Within HSE06 hybrid DFT, a native F interstitial in ZnAu<sub>2</sub>F<sub>8</sub> (P2<sub>1</sub>/c) is found to have a transition level above valence band (+1/0) of 1.04 eV, a transition level below conduction band (+1/0) of 2.88 eV, a transition level above valence band (0/-1) of 2.03 eV and a transition level below conduction band (0/-1) of 1.89 eV.
Within HSE06 hybrid DFT, Zr on Hf's site next to interstitial Li in monoclinic HfO2 (P21/c) (remark: some electrons of Zr_Hf–Li_i(-1) may be the host's own; some electrons of Li_i(-1) may be the host's own) is found to have a binding energy (positive if they attract) (Zr_Hf(0) + Li_i(-1) → Zr_Hf–Li_i(-1)) of 0.33 eV.
Within HSE06 hybrid DFT, the AgInP<sub>2</sub>O<sub>7</sub>(100) surface (P2<sub>1</sub>/c) (outermost layer O, subsurface O and P, from the bulk band edges) is found to have an electron affinity of 3.86 eV.
Within r2SCAN meta-GGA, the LiLa<sub>4</sub>CuO<sub>8</sub>(131) surface (Cmmm) (outermost layer a half layer of O, subsurface 2 La, from the bulk band edges) is found to have an electron affinity of 4.49 eV.
Within r2SCAN+rVV10, the BaLa<sub>5</sub>Te<sub>8</sub>(100) surface (I-4) (outermost layer a half layer of Te, subsurface La) is found to have a work function of 3.31 eV.
the InSbS<sub>3</sub>(102) surface (Pnma) (outermost layer S, subsurface InSbS, from the bulk band edges) was studied in HSE06 hybrid DFT, where its electron affinity equals 4.40 eV.
Within HSE06 hybrid DFT, the Sr<sub>2</sub>MgRhO<sub>6</sub>(001) surface (I4/m) (outermost layer Sr<sub>2</sub>O<sub>2</sub>, subsurface MgRhO<sub>4</sub>, from the bulk band edges) is found to have an electron affinity of 4.29 eV.
Interstitial Se in In2TeSe4 (I4/m) (in the growth that favours it most) was studied in r2SCAN+rVV10 with HSE06 band edges, where its formation energy with Fermi level in mid gap equals 1.18 eV.
Within HSE06 hybrid DFT, a native I interstitial in Rb<sub>3</sub>Tl<sub>2</sub>I<sub>5</sub> (C2/m) is found to have a transition level above valence band (+1/0) of 1.24 eV, a transition level below conduction band (+1/0) of 2.56 eV, a transition level above valence band (0/-1) of 1.39 eV and a transition level below conduction band (0/-1) of 2.41 eV.
Within DD-RSH-CAM, Al on Ti's site in BaTiF6 (R-3m) (remark: further charges may be stable) is found to have a transition level above valence band (+1/0) of 2.80 eV, a transition level below conduction band (+1/0) of 7.80 eV, a transition level above valence band (0/-1) of 3.92 eV and a transition level below conduction band (0/-1) of 6.68 eV.
the BeZnSi<sub>2</sub>As<sub>4</sub>(101) surface (I-4) (outermost layer a half layer of As, subsurface Be, from the bulk band edges) was studied in r2SCAN meta-GGA, where its electron affinity equals 3.88 eV.
the NbVF<sub>6</sub>(011) surface (P-1) (outermost layer F, subsurface 2 F) was studied in r2SCAN+U, where its filled surface states above valence top equals 0.32 eV and its tensile surface stress averaged over directions equals 0.4 N/m.